First-principles data

crystal; symmetry; case; theory; result
Ca₂Y₃Se₄I₂; P3̄m1, no. 164; -; r2SCAN+rVV10; "density 4.99 g/cm³; energy above competing phases 24 meV/atom; cohesive energy 4.85 eV/atom; states at Fermi level 0.32 per eV per atom"
Na-Cu compound NaCu₂; Fd3̄m, no. 227; -; r2SCAN meta-GGA; magnetic moment 0.0 μB per atom
GeSiTe3; C2; (001) surface; r2SCAN meta-GGA; ionization energy 5.3 eV
CoGa4N5; P3m1; (11-20) surface; r2SCAN meta-GGA; work function 5.0 eV
Ni₂B (nickel boride); I4/mcm, no. 140; (112) surface, ISPIN = 1; r2SCAN meta-GGA; work function 4.9 eV
Ni₄VO₄(PO₄)F₂; P2₁/c, no. 14; -; r2SCAN+U; "shear modulus 47 GPa; Young's modulus 125 GPa"
Sc₂WC₂N; P3̄m1, no. 164; -; revTPSS; "density 7.78 g/cm³; states at Fermi level 0.30 per eV per atom"
Pa-Tc-Sn compound PaTcSn; P6̄2m, no. 189; -; r2SCAN meta-GGA; formation energy -0.3 eV per atom